Calculated properties

## scandium antimonide (Sc₂Sb) [#129], (101) slab, 3.7 Å slab
DFT-PBEsol results
density of states within about 0.2 eV of the Fermi level: 2.267 states/eV per atom

## Sc-Pt-Ga-Al compound Sc₃PtGa₂Al₃ [#189], (10-10) slab, 11.5 Å slab
DFT (r2SCAN) results
density of states within about 0.2 eV of the Fermi level: 0.584 states/eV per atom

## zirconium arsenide (Zr₃As₂), slab cut parallel to the (001) plane, around 10 Å in thickness
DFT (r2SCAN) results
density of states within about 0.2 eV of the Fermi level: 0.702 states/eV per atom

## La-Ir-Al compound LaIrAl, slab cut parallel to the (010) plane, slab thickness of about 8 Å, indexed in the ordered cell, Al atoms nearest the surface replaced with Sb
MS0 results
density of states within about 0.2 eV of the Fermi level: 0.552 states/eV per atom

## platinum telluride (Pt₈Te) [#139]
hybrid DFT (HSE06) results
density of states within about 0.2 eV of the Fermi level: 0.714 states/eV per atom

## Zr-Rh-Ni compound Zr₂RhNi₆ [#12], (001) slab, 12.0 Å slab
DFT (LDA) results
density of states within about 0.2 eV of the Fermi level: 1.241 states/eV per atom

## Pd-Au-Sn compound PdAu₂Sn₂ [#15], (001) slab, 9.8 Å slab
rev-vdW-DF2 results
remark: doubtful
density of states within about 0.2 eV of the Fermi level: 0.500 states/eV per atom

## Ag-Cu compound Ag₅Cu₄ [#157]
r²SCAN+D3(BJ) results
density of states within about 0.2 eV of the Fermi level: 0.234 states/eV per atom

## lanthanum niobium oxide (LaNb₂O₆) [#12], (110) slab, 11.0 Å slab
hybrid DFT (HSE06) results
density of states within about 0.2 eV of the Fermi level: 0.186 states/eV per atom

## (010)-oriented Pt₂GeSi₂ surface [#11], 7.2 Å slab
HSEsol+SOC results
density of states within about 0.2 eV of the Fermi level: 0.392 states/eV per atom

## Sr-Au-Sn compound Sr₃Au₂Sn [#123], (110) slab, 10.7 Å slab
HSE12 results
density of states within about 0.2 eV of the Fermi level: 0.417 states/eV per atom

## Mg-Ti-Pt compound MgTi₂Pt₂ [#127], (100) slab, 11.3 Å slab
hybrid DFT (HSE06) results
density of states within about 0.2 eV of the Fermi level: 0.449 states/eV per atom

## iron rhodium silicide (FeRh₄Si₂) [#166], (10-11) slab, 10.4 Å slab
vdW-DF-C09 results
density of states within about 0.2 eV of the Fermi level: 0.634 states/eV per atom
spin polarisation near the Fermi level: -15.17 %
largest spin moment on one atom: 3.074 μB

## La-Ir-Pd compound La₂IrPd [#123], (110) slab, 7.6 Å slab
DFT-PBEsol results
density of states within about 0.2 eV of the Fermi level: 0.543 states/eV per atom

## Co-Ni-Cu compound CoNi₄Cu₃ [#156], (11-20) slab, 4.9 Å slab
hybrid DFT (HSE06) results
density of states within about 0.2 eV of the Fermi level: 0.295 states/eV per atom
spin polarisation near the Fermi level: 5.33 %
largest spin moment on one atom: 2.150 μB

## Ru-Ni-Al compound RuNiAl [#63], (001) slab, 9.4 Å slab
DFT-PBEsol results
density of states within about 0.2 eV of the Fermi level: 1.060 states/eV per atom

## Pt-Zn compound PtZn₃ [#59]
DFT-PBEsol results
density of states within about 0.2 eV of the Fermi level: 0.278 states/eV per atom
shear modulus (Hill average): 47.85 GPa
Young's modulus (Hill average): 129.2 GPa
Poisson's ratio (Hill average): 0.351
longitudinal speed of sound in a polycrystal: 4.208 km/s
transverse speed of sound in a polycrystal: 2.018 km/s

## Sr-Pd-Ag compound Sr₂Pd₂Ag [#127], (100) slab, 7.4 Å slab
DFT (r2SCAN) results
remark: doubtful
density of states within about 0.2 eV of the Fermi level: 0.333 states/eV per atom

## scandium bismuth selenide (Sc₆BiSe₃) [#11], (010) slab, 7.7 Å slab
DFT (r2SCAN) results
density of states within about 0.2 eV of the Fermi level: 0.975 states/eV per atom

## Sr-Au-In compound SrAuIn [#62], (100) slab, 3.8 Å slab
r²SCAN+SOC results
density of states within about 0.2 eV of the Fermi level: 0.809 states/eV per atom

## Mg-Ga compound Mg₃Ga [#187], (11-20) slab, 6.4 Å slab
hybrid DFT (HSE06) results
density of states within about 0.2 eV of the Fermi level: 0.339 states/eV per atom

## Ir-Sn compound Ir₃Sn₄ [#166], (10-11) slab, 7.1 Å slab
DFT-PBEsol results
remark: doubtful
density of states within about 0.2 eV of the Fermi level: 0.453 states/eV per atom

## iron aluminum boride (Fe₃Al₂B₂) [#65], (100) slab, 7.2 Å slab
hybrid DFT (HSE06) results
density of states within about 0.2 eV of the Fermi level: 0.227 states/eV per atom
spin polarisation near the Fermi level: -2.37 %
largest spin moment on one atom: 2.897 μB

## Co-Ag-Cu compound CoAg₂Cu₃ [#164], (10-10) slab, 9.2 Å slab
PBEsol+SOC results
density of states within about 0.2 eV of the Fermi level: 0.612 states/eV per atom
largest spin moment on one atom: 1.665 μB
largest orbital moment on one atom, in size: 0.109 μB

## Au4Al [I4/m], (100) surface, 10.8 Å film
DFT-PBEsol results
density of states within about 0.2 eV of the Fermi level: 0.303 states/eV per atom

## Ca2Cu2Sn [C2/c], (100) surface, 14.1 Å film
HISS results
density of states within about 0.2 eV of the Fermi level: 0.353 states/eV per atom

## La-Pd-Pb compound LaPdPb [#189], (10-10) slab, 6.7 Å slab
DFT-PBEsol results
density of states within about 0.2 eV of the Fermi level: 0.871 states/eV per atom

## Zr-Ta-Nb compound ZrTa₈Nb₂ [#12], (001) slab, 21.4 Å slab
hybrid DFT (HSE06) results
density of states within about 0.2 eV of the Fermi level: 1.038 states/eV per atom

## Ru-Al compound RuAl₈, slab cut parallel to the (100) plane, thickness ≈ 13 Å, indexed as {110} in the underlying cubic cell
hybrid DFT (HSE06) results
density of states within about 0.2 eV of the Fermi level: 0.319 states/eV per atom

## Ta-Rh compound Ta₄Rh [#87], (110) slab, 5.0 Å slab
hybrid DFT (HSE06) results
density of states within about 0.2 eV of the Fermi level: 1.086 states/eV per atom

## cesium palladium gold oxide (Cs₂PdAuO₄) [#38], (010) slab, 13.0 Å slab
hybrid DFT (HSE06) results
density of states within about 0.2 eV of the Fermi level: 0.298 states/eV per atom

## palladium tungsten phosphide (PdWP₂) [#194]
r²SCAN+SOC results
remark: doubtful
density of states within about 0.2 eV of the Fermi level: 0.256 states/eV per atom